{"formula": "K adatom on a free-standing 1H-WSe2 monolayer with a nearest-neighbour Se divacancy in the top layer", "xc": "HSE06+rVV10 on r2SCAN+rVV10 geometries", "remark": "the same calculation in r2SCAN+rVV10 missed its lab check", "binding energy at the most stable site, relative to the free atom (positive = bound) [eV]": 2.50, "saddle-point energy for permeation relative to the free atom [eV]": 5.43, "energy at the global minimum site vs. adatom on the pristine sheet [eV]": -1.35, "energy difference between the penetration transition state and an adatom on the pristine sheet, positive if the transition state is higher [eV]": 6.57}
{"formula": "Cu", "sg": "Fm-3m", "case": "Si_Cu-O_i pair, supercell size: 108 sites", "xc": "RPBE on rescaled r2SCAN geometries", "remark": "not checked against measurements", "E_b of the most stable configuration found (E_b > 0 for attraction) [eV]": 0.758}
{"formula": "one Ag atom on free-standing monolayer 1H-WS2 with a vacancy of one W and all its six S neighbours", "xc": "r2SCAN+rVV10", "remark": "this method missed its lab check; the empty opening is metastable", "binding energy at the most stable site, relative to the free atom (positive = bound) [eV]": 4.95, "most favourable site energy per Ag atom relative to bulk Ag [eV]": -1.78, "energy at the global minimum site vs. adatom on the pristine sheet [eV]": -4.24}
{"formula": "Al", "sg": "Fm-3m", "case": "Si-F pair (Si on Al's site and F off-centre on a vacant Al site), 108-site supercell, 4.11 Å apart, on lattice sites 2.82 Å apart, sharing no host neighbours, F beside 3 Al", "xc": "r2SCAN", "remark": "this method missed its lab check on indium's pairs in Cu and Ag; may include binding to the vacancy beside F", "binding energy (positive for attraction) [eV]": 0.072}
{"formula": "one Pt atom on free-standing pristine monolayer h-BN, at 6% biaxial tension", "xc": "rev-vdW-DF2 on r2SCAN+rVV10 geometries", "remark": "the same calculation in r2SCAN+rVV10 missed its lab check", "binding energy at the most stable site, relative to the free atom (positive = bound) [eV]": 2.23, "saddle-point energy for permeation relative to the free atom [eV]": 1.42}
{"formula": "one W atom on free-standing graphene with a six-atom hole (one ring) whose 6 rim atoms are replaced by N", "xc": "r2SCAN+rVV10", "remark": "this method missed its lab check", "binding energy at the most stable site, relative to the free atom (positive = bound) [eV]": 5.82, "most favourable site energy per W atom relative to bulk W [eV]": 2.54, "energy at the global minimum site vs. adatom on the pristine sheet [eV]": -5.22}
{"formula": "Ru adatom on a free-standing 1H-MoSe2 monolayer with a V_Se2 column vacancy (top and bottom Se of the same column missing)", "xc": "r2SCAN+rVV10", "remark": "this method missed its lab check", "binding energy at the most stable site, relative to the free atom (positive = bound) [eV]": 4.70, "saddle-point energy for permeation relative to the free atom [eV]": -3.35, "most favourable site energy per Ru atom relative to bulk Ru [eV]": 1.97, "energy relative to bulk Ru at the transition state for passing through [eV]": 3.32, "energy at the global minimum site vs. adatom on the pristine sheet [eV]": -2.23, "energy difference between the penetration transition state and an adatom on the pristine sheet, positive if the transition state is higher [eV]": -0.88}
{"formula": "single Ta atom on freestanding GaS monolayer with one S vacancy in the top S layer", "xc": "HSE06+rVV10 on r2SCAN+rVV10 geometries", "remark": "the same calculation in r2SCAN+rVV10 missed its lab check", "binding energy at the most stable site, relative to the free atom (positive = bound) [eV]": 6.36, "energy at the global minimum site vs. adatom on the pristine sheet [eV]": -3.61}
{"formula": "single Au atom on unsupported 1H-phase MoSe2 monolayer with one Mo atom removed", "xc": "r2SCAN+rVV10", "remark": "this method missed its lab check", "binding energy at the most stable site, relative to the free atom (positive = bound) [eV]": 4.33, "saddle-point energy for permeation relative to the free atom [eV]": -4.32, "most favourable site energy per Au atom relative to bulk Au [eV]": -0.51, "energy relative to bulk Au at the transition state for passing through [eV]": -0.50, "energy at the global minimum site vs. adatom on the pristine sheet [eV]": -3.29, "energy difference between the penetration transition state and an adatom on the pristine sheet, positive if the transition state is higher [eV]": -3.28}
{"formula": "Ir", "sg": "Fm-3m", "case": "interstitial-interstitial C–H complex, supercell size: 108 sites", "xc": "r2SCAN", "remark": "not checked against measurements", "E_b of the most stable configuration found (E_b > 0 for attraction) [eV]": -0.019}
{"formula": "one Cu atom on free-standing monolayer 1T-TiS2 with one S vacancy in the upper face", "xc": "rev-vdW-DF2 on r2SCAN+rVV10 geometries", "remark": "the same calculation in r2SCAN+rVV10 missed its lab check", "binding energy at the most stable site, relative to the free atom (positive = bound) [eV]": 2.89, "saddle-point energy for permeation relative to the free atom [eV]": -1.77, "energy at the global minimum site vs. adatom on the pristine sheet [eV]": 0.22, "energy difference between the penetration transition state and an adatom on the pristine sheet, positive if the transition state is higher [eV]": 1.33}
{"formula": "1H-NbS2 monolayer, free-standing, with one top-side S point vacancy and one Fe atom", "xc": "r2SCAN+rVV10 on rev-vdW-DF2 geometries", "remark": "this method missed its lab check; noisy, as this method makes the sheet falsely magnetic", "binding energy at the most stable site, relative to the free atom (positive = bound) [eV]": 4.21, "saddle-point energy for permeation relative to the free atom [eV]": -1.90, "energy at the global minimum site vs. adatom on the pristine sheet [eV]": 0.11, "energy difference between the penetration transition state and an adatom on the pristine sheet, positive if the transition state is higher [eV]": 2.42}
{"formula": "one Ag atom on suspended single-layer 1H-MoS2 with a vacancy cluster of one Mo plus three nearest-neighbour S atoms, cut from the top face", "xc": "rev-vdW-DF2 on r2SCAN+rVV10 geometries", "remark": "the same calculation in r2SCAN+rVV10 missed its lab check", "binding energy at the most stable site, relative to the free atom (positive = bound) [eV]": 2.25, "saddle-point energy for permeation relative to the free atom [eV]": -1.88, "energy at the global minimum site vs. adatom on the pristine sheet [eV]": -1.54, "energy difference between the penetration transition state and an adatom on the pristine sheet, positive if the transition state is higher [eV]": -1.17}
{"formula": "Mo", "sg": "Im-3m", "case": "Ti-Ti pair (Ti on Mo's site), 108-site supercell, 2.79 Å apart, on lattice sites 2.73 Å apart, sharing no host neighbours", "xc": "r2SCAN", "remark": "this method missed its lab check on indium's pairs in Cu and Ag", "binding energy (positive for attraction) [eV]": -0.235}
{"formula": "lone Al atom on unsupported monolayer 1H-MoS2 with one S vacancy on the upper face, under 4% in-plane biaxial tension", "xc": "rev-vdW-DF2 on r2SCAN+rVV10 geometries", "remark": "the same calculation in r2SCAN+rVV10 missed its lab check", "binding energy at the most stable site, relative to the free atom (positive = bound) [eV]": 3.29, "saddle-point energy for permeation relative to the free atom [eV]": -0.60, "energy at the global minimum site vs. adatom on the pristine sheet [eV]": -1.21, "energy difference between the penetration transition state and an adatom on the pristine sheet, positive if the transition state is higher [eV]": 1.48}
{"formula": "Mn adatom on a free-standing 1H-WSe2 monolayer with a nearest-neighbour Se divacancy in the top layer", "xc": "r2SCAN+rVV10", "remark": "this method missed its lab check", "binding energy at the most stable site, relative to the free atom (positive = bound) [eV]": 3.38, "saddle-point energy for permeation relative to the free atom [eV]": -0.15, "most favourable site energy per Mn atom relative to bulk Mn [eV]": 0.07, "energy relative to bulk Mn at the transition state for passing through [eV]": 3.30, "energy at the global minimum site vs. adatom on the pristine sheet [eV]": -2.87, "energy difference between the penetration transition state and an adatom on the pristine sheet, positive if the transition state is higher [eV]": 0.36}
{"formula": "lone Ca atom on a substrate-free pristine 1H-NbS2 single layer", "xc": "r2SCAN+rVV10 on rev-vdW-DF2 geometries", "remark": "this method missed its lab check; noisy, as this method makes the sheet falsely magnetic", "binding energy at the most stable site, relative to the free atom (positive = bound) [eV]": 5.33, "saddle-point energy for permeation relative to the free atom [eV]": -0.07}
{"formula": "isolated In atom on free-standing monolayer 1H-MoS2 with one ring bounded by three vacant S columns", "xc": "r2SCAN+rVV10", "remark": "this method missed its lab check", "binding energy at the most stable site, relative to the free atom (positive = bound) [eV]": 3.44, "saddle-point energy for permeation relative to the free atom [eV]": -1.18, "most favourable site energy per In atom relative to bulk In [eV]": -0.80, "energy relative to bulk In at the transition state for passing through [eV]": 1.47, "energy at the global minimum site vs. adatom on the pristine sheet [eV]": -2.04, "energy difference between the penetration transition state and an adatom on the pristine sheet, positive if the transition state is higher [eV]": 0.22}
{"formula": "single lead adatom on suspended monolayer TiS2 (1T polytype) without defects", "xc": "HSE06+rVV10 on r2SCAN+rVV10 geometries", "remark": "the same calculation in r2SCAN+rVV10 missed its lab check", "binding energy at the most stable site, relative to the free atom (positive = bound) [eV]": 3.01, "saddle-point energy for permeation relative to the free atom [eV]": 1.84}
{"formula": "one Pt atom on suspended single-layer 1H-MoSe2 with a vacancy cluster of one Mo plus three nearest-neighbour Se atoms, cut from the top face", "xc": "HSE06+rVV10 on r2SCAN+rVV10 geometries", "remark": "the same calculation in r2SCAN+rVV10 missed its lab check", "binding energy at the most stable site, relative to the free atom (positive = bound) [eV]": 6.50, "energy at the global minimum site vs. adatom on the pristine sheet [eV]": -3.66}
{"formula": "single Pd atom on suspended single-layer 1T-PtS2 with one V_S in the top face", "xc": "RPBE on r2SCAN+rVV10 geometries", "remark": "the same calculation in r2SCAN+rVV10 missed its lab check", "binding energy at the most stable site, relative to the free atom (positive = bound) [eV]": 3.22, "saddle-point energy for permeation relative to the free atom [eV]": 0.34, "energy at the global minimum site vs. adatom on the pristine sheet [eV]": -1.52, "energy difference between the penetration transition state and an adatom on the pristine sheet, positive if the transition state is higher [eV]": 2.04}
{"formula": "single silver adatom on suspended monolayer SnS2 (1T polytype) without defects", "xc": "RPBE on r2SCAN+rVV10 geometries", "remark": "the same calculation in r2SCAN+rVV10 missed its lab check", "binding energy at the most stable site, relative to the free atom (positive = bound) [eV]": 0.91, "saddle-point energy for permeation relative to the free atom [eV]": 1.74}
{"formula": "one Cu atom on free-standing graphene with a divacancy whose 4 rim atoms are replaced by O", "xc": "RPBE on r2SCAN+rVV10 geometries", "remark": "the same calculation in r2SCAN+rVV10 missed its lab check", "binding energy at the most stable site, relative to the free atom (positive = bound) [eV]": 0.26, "saddle-point energy for permeation relative to the free atom [eV]": 0.35, "energy at the global minimum site vs. adatom on the pristine sheet [eV]": -0.37, "energy difference between the penetration transition state and an adatom on the pristine sheet, positive if the transition state is higher [eV]": 0.24}
{"formula": "single Ni atom on freestanding pristine monolayer GaSe", "xc": "rev-vdW-DF2 on r2SCAN+rVV10 geometries", "remark": "the same calculation in r2SCAN+rVV10 missed its lab check", "binding energy at the most stable site, relative to the free atom (positive = bound) [eV]": 4.03, "saddle-point energy for permeation relative to the free atom [eV]": -2.69}
{"formula": "one Hf atom on free-standing monolayer GaS with one S vacancy in the upper face", "xc": "RPBE on r2SCAN+rVV10 geometries", "remark": "the same calculation in r2SCAN+rVV10 missed its lab check", "binding energy at the most stable site, relative to the free atom (positive = bound) [eV]": 5.01, "saddle-point energy for permeation relative to the free atom [eV]": -1.75, "energy at the global minimum site vs. adatom on the pristine sheet [eV]": -4.40, "energy difference between the penetration transition state and an adatom on the pristine sheet, positive if the transition state is higher [eV]": -1.14}
{"formula": "lone Mo atom on a free-standing graphene membrane with a 21.8° tilt grain boundary consisting of pentagons and heptagons", "xc": "HSE06+rVV10 on r2SCAN+rVV10 geometries", "remark": "the same calculation in r2SCAN+rVV10 missed its lab check", "binding energy at the most stable site, relative to the free atom (positive = bound) [eV]": 0.69, "saddle-point energy for permeation relative to the free atom [eV]": 4.53, "energy at the global minimum site vs. adatom on the pristine sheet [eV]": -0.42, "energy difference between the penetration transition state and an adatom on the pristine sheet, positive if the transition state is higher [eV]": 4.80}
{"formula": "one Co atom on suspended graphene containing a single C vacancy", "xc": "r2SCAN+rVV10", "remark": "this method missed its lab check", "binding energy at the most stable site, relative to the free atom (positive = bound) [eV]": 7.18, "saddle-point energy for permeation relative to the free atom [eV]": -4.40, "most favourable site energy per Co atom relative to bulk Co [eV]": -2.28, "energy relative to bulk Co at the transition state for passing through [eV]": 0.50, "energy at the global minimum site vs. adatom on the pristine sheet [eV]": -6.35, "energy difference between the penetration transition state and an adatom on the pristine sheet, positive if the transition state is higher [eV]": -3.57}
{"formula": "one Y atom on free-standing monolayer 1H-MoS2 with two neighbouring empty S columns", "xc": "RPBE on r2SCAN+rVV10 geometries", "remark": "the same calculation in r2SCAN+rVV10 missed its lab check; a lower state that displaces an atom of the sheet isn't counted", "binding energy at the most stable site, relative to the free atom (positive = bound) [eV]": 5.15, "energy at the global minimum site vs. adatom on the pristine sheet [eV]": -3.36}
{"formula": "one Rh atom on free-standing pristine monolayer 1T-HfSe2", "xc": "HSE06+rVV10 on r2SCAN+rVV10 geometries", "remark": "the same calculation in r2SCAN+rVV10 missed its lab check", "binding energy at the most stable site, relative to the free atom (positive = bound) [eV]": 3.82}
{"formula": "one Ir atom on suspended single-layer h-BN with a double vacancy", "xc": "r2SCAN+rVV10", "remark": "this method missed its lab check", "binding energy at the most stable site, relative to the free atom (positive = bound) [eV]": 9.29, "saddle-point energy for permeation relative to the free atom [eV]": -8.62, "most favourable site energy per Ir atom relative to bulk Ir [eV]": -1.71, "energy relative to bulk Ir at the transition state for passing through [eV]": -1.04, "energy at the global minimum site vs. adatom on the pristine sheet [eV]": -8.22, "energy difference between the penetration transition state and an adatom on the pristine sheet, positive if the transition state is higher [eV]": -7.56}
{"formula": "Ni single atom on freestanding graphene with a V_6 hole (one C6 ring removed) edged by 6 substitutional N atoms", "xc": "RPBE on r2SCAN+rVV10 geometries", "remark": "the same calculation in r2SCAN+rVV10 missed its lab check", "binding energy at the most stable site, relative to the free atom (positive = bound) [eV]": 3.80, "energy at the global minimum site vs. adatom on the pristine sheet [eV]": -3.04}
{"formula": "single Ga atom on freestanding pristine monolayer GaS", "xc": "rev-vdW-DF2 on r2SCAN+rVV10 geometries", "remark": "the same calculation in r2SCAN+rVV10 missed its lab check", "binding energy at the most stable site, relative to the free atom (positive = bound) [eV]": 0.94, "saddle-point energy for permeation relative to the free atom [eV]": 1.12}